r2SCAN gives Al2Ir (P4/mmm) a density of 8.053 g/cm^3, an average distance from each atom to its closest neighbor of 2.548 Å, an a of 4.260 Å, a length of lattice vector c of 2.797 Å and a mean distance d$_{avg}$ of the 15 nearest atoms from the Al site of 3.226 Å.
PBEsol gives cubic Li3Bi (Fm-3m) a density of 5.201 g/cm^3, an average distance from each atom to its closest neighbor of 2.878 Å, an a of 6.645 Å and a mean distance d$_{avg}$ of the 8 nearest atoms from the Bi site of 2.878 Å. Measurements on Li3Bi (Fm-3m) find a density of 5.06 g/cm³ (Fm-3m) and a = 6.71 Å (DO_3).
PBEsol gives Hg$_{3}$STe$_{2}$ (I-4m2, no. 119) a density of 7.832 g/cm^3, an average distance from each atom to its closest neighbor of 2.704 Å, an a of 4.487 Å, a length of lattice vector c of 18.73 Å and a mean distance d$_{avg}$ of the 4 nearest atoms from the Hg site of 2.736 Å.
PBEsol gives rock-salt YSb (Fm-3m) a density of 6.110 g/cm^3, an average distance from each atom to its closest neighbor of 3.059 Å, an a of 6.118 Å and a mean distance d$_{avg}$ of the 6 nearest atoms from the Y site of 3.059 Å. Experimentally, YSb (Fm-3m) has a density of 5.97 g/cm³ (cubic) and a = 6.165 Å (NaCl type).
r2SCAN gives TiTaWAl5 (P4/mmm) a density of 7.216 g/cm^3, an average distance from each atom to its closest neighbor of 2.767 Å, an a of 3.914 Å, a length of lattice vector c of 8.227 Å and a mean distance d$_{avg}$ of the 12 nearest atoms from the W site of 2.813 Å.
PBEsol predicts that ordered Mg$_{0.5}$Zn$_{0.5}$F$_{2}$ (I4$_{1}$md, no. 109) has a density of 4.064 g/cm^3, an average distance from each atom to its closest neighbor of 2.000 Å, an a of 6.610 Å, a length of lattice vector c of 6.197 Å, an average distance from Mg to its 6 nearest neighbors of 1.997 Å and an average distance from Zn to its 6 nearest neighbors of 2.037 Å.
PBEsol gives zinc-blende AlP (F-43m) (+1.2% biaxial strain in the (001) plane) a density of 2.329 g/cm^3, an average distance from each atom to its closest neighbor of 2.377 Å, a shortest bond length from P to its first coordination sphere of 2.377 Å, a largest P–ligand distance in the first coordination shell of 2.377 Å and a perpendicular strain ε$_{⊥}$ along the (001) normal of -1.256 %. As measured, unstrained AlP (F-43m) has a density of 2.42 g/cm³.
PBEsol predicts that Ca3Ag (Pm-3m) has a density of 3.105 g/cm^3, an average distance from each atom to its closest neighbor of 3.507 Å, an a of 4.959 Å, an average distance from Ca to its 12 nearest neighbors of 3.507 Å and an average distance from Ag to its 12 nearest neighbors of 3.507 Å.